RPBE predicts that the N_B-O_N associate in h-boron nitride (at the measured lattice, charge 0, Cs symmetry, atom: the defect's O, with 2 B as neighbours) has a highest single-atom vibrational wavenumber with all other atoms frozen of 907 cm^-1.
r2SCAN gives Mn in place of Si at the coincidence-lattice heterointerface of C54 TiSi2(001) and N-terminated wurtzite AlN(000-1) (substituting for Si 2.8 Å from the interface plane, 1 solute per 0.79 nm², 4:9 surface-cell match, 0.1° rotation, AlN strained 2.5% and 1.9%, a < b < c setting) (remark: not checked against measurements; an idealized interface, with no sites tried inside the AlN) an E_seg vs. substitutional solute in bulk TiSi2 (E_seg < 0: segregation favored) of -1.72 eV.
r2SCAN with half a core hole gives an O atom (neighbours Ga at 1.86 Å (which has 4 O), Ga at 1.91 Å (4 O), In at 2.13 Å (5 O)) in amorphous 2:3:1 indium-gallium-zinc oxide (defect-free, quenched sample 7, rearranged to a lower-energy structure, broadened by 1 eV, energy axis aligned to the experimental ZnO peak) (remark: not checked against measurements; a learned potential made the glass) a maximum cross-section σ_max of the 1st of 2 O K-edge absorption peaks of 1.32 Mb and an oxygen K-edge photoabsorption cross section at peak 2 of 2 of 0.45 Mb.
LC-ωPBE-D3(BJ)/SMD//B3LYP-D4 predicts that the Hf-O bond-breaking reaction in wet etching of Hf silicate by aqueous H3PO4 (cluster model Hf(OH)3-OSi(OH)3) (3 additional explicit waters, etchant concentration 1 mol/L, via initial coordination of the entering group to the metal) (remark: this method missed its lab check; includes the metal's uptake of water; the metal may hold too few waters; forms with a further bridge, which can be much lower, were left out) has a G(TS1) − G(separated reactants) for Hf–O formation at 25 °C of -29.8 kJ/mol and a Gibbs free energy change from the separated reactants to the product complex at 25 °C of -67.7 kJ/mol.
r2SCAN+rVV10 gives (Ca, Ti)-codoped w-AlN with Ca on 16.7% and Ti on 16.7% of cation sites ((0001) film, in-plane biaxial strain 0%, a single quasi-random Al32Ca8Ti8N48 configuration, best (lowest) unconstrained path found for reversing P in 48 f.u.) a transition-state cell volume normalized per cation site of 23.45 Å³, a c/a ratio at the transition state of 1.578 and a calculated band gap (at the transition state) of 1.9 eV.
HSE06 on r2SCAN geometries gives an H atom (neighbours Ga at 1.74 Å (which has 4 O), Zn at 1.74 Å (3 O); nearest O at 2.52 and 2.54 Å) at an O vacancy holding one H (charge 0; as H on metal; the missing O was bonded to 2 Ga and 2 Zn; nearest metals Zn at 1.8 Å, Ga at 1.9 Å, Ga at 2.0 Å, Zn at 2.2 Å and Ga at 3.3 Å) in amorphous Ga-Zn oxide (Ga:Zn = 5:1) (remark: a learned potential made the glass; it may ionize in a larger cell; this form is never the stable one in HSE06) a s-like net spin within the atom's PAW radius of 0.026 electrons.
HSE06 predicts that the Ti_Hf-V_O associate in ferroelectric orthorhombic hafnium(IV) oxide (charge -1, spin 1/2, on the O site with 4 Hf at a mean 2.18 Å, about C1 symmetry, nucleus: O with 2 Hf at 2.00 to 2.07 Å and 1 Ti at 2.13 Å, 2.13 Å from the atom with the most spin) (remark: the electron may be partly the host's own) has a smallest-magnitude principal value of the ¹⁷O hyperfine tensor of 2.84 MHz, a principal component of A(¹⁷O) with the second-largest magnitude of 3.27 MHz, a ¹⁷O principal hyperfine coupling constant (largest in magnitude) of -4.30 MHz and an A_iso^core(¹⁷O) of 1.09 MHz.
rev-vdW-DF2 gives Rh(hfac)(CO)2* → Rh(CF3C(O)CC(CF3)O)(CO)2* + H* on Rh(211) + 4.5 Si/nm² (1.78 nm² cell, hfac: hexafluoroacetylacetonate) (remark: this method missed its lab check on clean surfaces' barriers; it binds differently on the clean surface) a change in transition-state energy from the clean surface, with both energies relative to the gas of 0.07 eV.
rev-vdW-DF2 gives a 5-layer stack of H-MoTe2 in AbA BcB CaC AbA CaC stacking (sites lettered from the bottom, anions in capitals) (remark: not checked against measurements; sensitive to the choice of valence shells) an interlayer binding energy per van der Waals gap of 22.84 meV Å⁻².
r2SCAN+rVV10 on r2SCAN geometries gives interstitial Ca in amorphous Zr2Al2O7 (EF halfway between the valence and conduction band edges) (remark: not checked against measurements; a learned potential made the glass) an equilibrium charge state of 2 e.
BEEF-vdW on rev-vdW-DF2 geometries predicts that an ordered monolayer of the phosphonic acid C11H26NO3P (R-PO(OH)2 → RPO3H* + ½ H2, R = 11-aminoundecyl) on bare Ir(111) surface (3.93 molecules per square nanometre, with 1 in the computational cell) (remark: this kind of calculation missed its lab check; such changes were mostly too negative) has a work function shift ΔΦ on coating of -2.87 eV.
RPBE on r2SCAN geometries gives a Ga_Ru center in RuTi [#221] (chemical-potential range limited by precipitation of the pure elements or by vacancies forming spontaneously, without other compounds as competing phases) (remark: not checked against measurements) a solution energy of Ga under Ru-rich conditions, relative to bulk Ga of 1.00 eV and a solution energy of Ga under Ti-rich conditions, relative to bulk Ga of -0.48 eV.
HSE06 gives one H atom captured in an O vacancy in a-GaSnZnO_x (Ga:Sn:Zn = 1:2:4) (average over sites) (remark: a learned potential made the glass; not checked against measurements) a ΔEr per H, empty vacancy (charge 0) + H2(g) → filled vacancy (charge +1), Fermi level at the conduction-band minimum, negative = exothermic of -0.46 eV and a ΔEr per H, empty vacancy (charge +2) + H2(g) → filled vacancy (charge +1), Fermi level at the conduction-band minimum, negative = exothermic of -0.89 eV.
r2SCAN predicts that wurtzite Al0.67Sc0.33N in which Ti replaces 8.33% of the cations and C replaces 8.33% of the anions (zero external stress, single Al28Sc16Ti4C4N44 SQS cell, lowest-lying free (unconstrained) switching path found, 48-f.u. cell) (remark: not checked against measurements) has an energy barrier to polarisation reversal, ΔEb of 66.4 meV per formula unit.
r2SCAN-D4/SMD//B3LYP-D4 gives the aqueous cleavage of the Ge-O bond of Ge(OH)3-OGe(OH)3 (a cluster model of GeO2) by F⁻ (1 further explicit water, etchant at 1 mol/L, associative path) (remark: this method missed its lab check; with so few waters the separated reactants lie too high, so the etchant seems too reactive) a G(reactant complex) − G(separated reactants) at 25 °C of -46.3 kJ/mol, a G(TS1) − G(separated reactants) for Ge–F formation at 25 °C of -35.0 kJ/mol, a Gibbs free energy of the intermediate (adduct) relative to the separated reactants at 25 °C of -54.7 kJ/mol, a Gibbs free energy of TS2 (Ge–O bond cleavage) relative to the separated reactants at 25 °C of 1.3 kJ/mol and a Gibbs free energy change from the separated reactants to the product complex at 25 °C of -48.1 kJ/mol.
r2SCAN gives RuSi [Pm-3m] (in tension along [211], other stresses relaxed) (remark: past the first instability in r2SCAN) a shortest Ru–Si bond length at peak stress among bonds present in the unstrained crystal of 2.44 Å, a longest Ru-Si distance at maximum stress among pairs that are neighbours in the undeformed lattice of 3.05 Å, a shortest Ru–Ru bond length at peak stress among bonds present in the unstrained crystal of 2.99 Å, a largest separation of initially neighboring ruthenium atoms at the highest stress reached of 3.14 Å, a shortest Si–Si bond length at peak stress among bonds present in the unstrained crystal of 2.99 Å and a largest separation of initially neighboring silicon atoms at the highest stress reached of 3.14 Å.
r2SCAN-D4//ωB97X-D3(BJ) predicts that the gas-phase dissociative electron attachment e⁻ + PtHMe(cod) → PtH(cod)⁻ (rearranged) + CH3 (cod: 1,5-cyclooctadiene) (remark: not checked against measurements) has a reaction threshold energy from thermochemistry at 0 K of 1.89 eV.
PBEsol predicts that Ir50Ti50 in amorphous form (melt-and-quench method) (remark: a learned potential made the glass) has a density of 13.0 g cm⁻³.
HSE06 on r2SCAN geometries gives Nb-doped MgZnO2 (Pmc2₁), 6.25% Nb_Mg, 1.3×10²¹ cm⁻³ (long-range-ordered alloy, regularly spaced neutral dopants, constrained to the pristine r2SCAN cell, no SO coupling) (remark: not checked against measurements) a calculated mean energy of the majority-spin Nb d level in the gap above the valence band edge of 3.34 eV, a calculated majority-spin in-gap Nb d level, bottom relative to E_VBM of 3.32 eV, a calculated upper edge of the majority-spin niobium d level in the band gap above the valence-band maximum of 3.35 eV, a filling of the majority-spin Nb d level in the gap of 100 % and a share on Nb of the majority-spin Nb d level in the gap of 80 %.
r2SCAN gives grain-boundary Mg in bcc W, S3 (111)[1-10] symmetric tilt boundary (1 solute atom per 0.70 nm²) (remark: not checked against measurements) an energy change on moving the solute from a substitutional site in bulk W to its most stable site on either fracture surface of -2.35 eV.
RPBE predicts that a single adatom of Co at a step of type A (square microfacet) on Au(111) has an energy at the lower step edge relative to the terrace of -0.716 eV.
HSE06-D3(BJ)//r2SCAN+rVV10 gives the etch step (*N)2TiF2 + HF(g) + H2O(g) → (*N)TiF3 + *NH + H2O(g) (HF breaking the Ti-N back bond, with H2O as the proton's relay; once the site has reacted with 1 HF; Ti in place of the reacting Si atom; the site also has a dative bond to *NH2) on β-Si3N4(0001) with 6.0 NH2 and 6.0 NH per nm² (1.50 nm² cell) (remark: not checked against measurements; a better way to the gas may need less) a reaction energy of the product desorption step of 0.50 eV.
r2SCAN gives the Li_Mg-N_O associate in B1 magnesium monoxide (charge +3, Cs symmetry, local vibrational mode: the highest of 3) a proportion of the vibrational mode's kinetic energy localised on the nitrogen of the defect of 0.58, a fractional contribution to the mode's kinetic energy from the larger contributor of 2 oxygen atoms 1.38 Å from the defect's nitrogen of 0.20, a KE(O)/KE(mode) for O at 1.38 Å from defect N (lower ratio of 2 such atoms) of 0.20 and a vibration angle of the defect's N atom from a ⟨111⟩ direction of 8 deg.
HSE06-D3//r2SCAN+rVV10 predicts that acetic acid adsorbed on GaN(0001), with H on three in four of the top Ga atoms (coverage 0.95 per nm², reacted: C2H5O2 (with H from the surface, on Ga)) (remark: not checked against measurements; the slab has an unscreened polarization field; other products may be lower) has a reactive chemisorption energy, gas-phase reference (negative = exothermic) of -1.90 eV.
r2SCAN+rVV10 gives a Ru atom (bonded to H and 6 C, and to 2 Si and Ni of the surface) of intact adsorbed RuCp2 on clean (010)-oriented NiSi surface (Pnma convention, b shorter than a and c) (at a coverage of 0.89/nm²) (remark: the thin slab distorts; the surface is metastable, as it has a lower form; partly dissociated, with a bond stretched by over 18%) a Ru-H bond distance of 1.83 Å, a shortest Ru-C bond distance of 2.21 Å, a largest bond length d(Ru–C) of 2.32 Å, a smallest r(Ru–Si) to a substrate atom of 2.34 Å, a d_max(Ru–Si_surf) of 2.43 Å and a r(Ru_ads–Ni_surf) of 2.95 Å.
r2SCAN with HSE06 band edges gives Mn on Ga's site in GaAl7N8 [Cm] (an ordered alloy) (remark: this method missed its lab check) a most positive stable charge state of 2 e and a lowest stable charge state q of -1 e.
r2SCAN gives V migration by the interstitial mechanism in CuAu-I ordered InGaAs2 [P-4m2] (an ordered alloy, path: the lowest for long-range travel within one plane, charge +2) (remark: an unconfirmed saddle; not checked against measurements) an Em of 1.04 eV, a pressure derivative of the migration barrier, dE_m/dP of 12.9 Å³, a rate of change of the diffusion barrier with equibiaxial tensile strain in the (001) plane of -40 meV/%, a minimum strain derivative of the migration barrier over orientations, for tensile strain under uniaxial stress along [100] of the tetragonal cell of -21 meV/% and an upper limit over orientations of the change in hopping barrier per unit tensile strain, uniaxially stressed along [100] of the tetragonal cell of -19 meV/%.
RPBE//rev-vdW-DF2 gives HCOOH* → CHOH* + O* on Cp-precovered Ru(0001) (1.3 Cp/nm²) (1.59 nm² of surface per periodic cell) (remark: any barrier to entering the layer is left out) a transition-state energy relative to the gas-phase reactant of 0.90 eV.
rev-vdW-DF2 gives a single I atom bound to the Si-terminated tetragonal WSi2(112) slab already carrying 18.5 W adatoms per nm² (1.24 nm² of surface per periodic cell) (remark: the layer is metastable) a shortest I-W distance (adsorbate I, surface W) of 2.80 Å.
r2SCAN ΔSCF on r2SCAN+rVV10 geometries predicts that a Cl atom (bonded to Mo) of intact adsorbed MoOCl4 on clean Co(0001) surface (at a coverage of 1.19/nm²) (remark: not checked against measurements; at best metastable, as a reacted form is lower; a charge-transfer final state, so the main line may lie higher) has a ΔBE(Cl 2p3/2) vs. Cl bonded to Mo in MoOCl4(g) (adsorbate-free surface work function Φ added) of -3.16 eV and an electronic relaxation part of the work-function-corrected chlorine 2p3/2 XPS shift vs. Cl attached to Mo in MoOCl4 vapour (Φ of the adsorbate-free surface added) of -2.10 eV.
r2SCAN-D4/SMD//B3LYP-D4 gives wet-chemical Si-H bond oxidation by aqueous H2O2 in a SiH(SiH3)2-H cluster representing silicon (stepwise oxidative pathway, 1 M etchant, 6 added explicit waters) (remark: this method missed its lab check) a G(reactant complex) − G(separated reactants) at 25 °C of 29.7 kJ/mol, a G(TS1) − G(separated reactants) for Si–O formation at 25 °C of 92.8 kJ/mol, a Gibbs free energy of the intermediate (adduct) relative to the separated reactants at 25 °C of 82.8 kJ/mol, a Gibbs free energy of TS2 (H–O formation, Si–H and O–O cleavage, H transfer) relative to the separated reactants at 25 °C of 99.8 kJ/mol and a Gibbs free energy change from the separated reactants to the product complex at 25 °C of -380.9 kJ/mol.
r2SCAN+rVV10 gives the reaction O-Co(MeCp)* + H2O → O-Co(OH)* + MeCpH (co-reactant's ligand exchange; following O-H* + Co(MeCp)2 → O-Co(MeCp)* + MeCpH; the grafted Co is bonded to one O and one OH of the surface) on α-cristobalite SiO2(101) terminated by 4.9 non-geminal single silanol groups per nm² (cell cross-section 1.63 nm² parallel to the surface) (remark: the reference surface relaxed to a lower form) a zero-point energy correction to the activation energy from the adsorbed state of -0.15 eV, a ZPE(TS) − ZPE(separated reactants) of 0.00 eV, a zero-point vibrational energy (ZPVE) correction to the adsorption energy of the reactant before it reacts of 0.15 eV and a zero-point vibrational energy (ZPVE) correction to the reaction energy between separated reactants and separated products of 0.05 eV.